Computed values

formula; symmetry; case; functional; remark; result
AsGa4N3(010) surface; Cm; 5.0 Å thick film; DFT-LDA; -; E_vac − E_VBM 5.58 eV
Co3Hf2Zr(110) surface; P4/mmm; 4.4 Å thick film; HSE06 hybrid DFT; doubtful: it includes the strain energy of another functional's geometry; specific surface energy 2.26 J/m²
SiS2 (silicon(IV) sulfide); -; (010) thin film, ~12 Å thick, outermost S replaced by Se; HSE06 hybrid DFT; -; E_vac − E_VBM 6.96 eV
Sn2Ta; P3212; tin-site germanium, 1 in every 18 substituted; r2SCAN meta-GGA; -; "unit-cell parameter a 5.352 Å; c 7.376 Å; avg. dopant–NN distance (10 neighbors) 2.955 Å; relative change in mean atomic volume -1.110 %"